- monoclinic Hg4S2SeTe (Cm, monoclinic): MS0 density of states within about 0.2 eV of the Fermi level 0.266 states/eV per atom
- hexagonal Sc2TeSe (P-6m2, hexagonal), +1.5% uniaxial deformation along [0001]: r2SCAN resistivity times mean free path, ρλ (in the basal plane) 25.49 10⁻¹⁶ Ω m², resistivity times mean free path, ρλ (along c) 17.98 10⁻¹⁶ Ω m², energy relative to the unstrained cell 1.333 meV/atom, uniaxial stress, positive in tension 1.256 GPa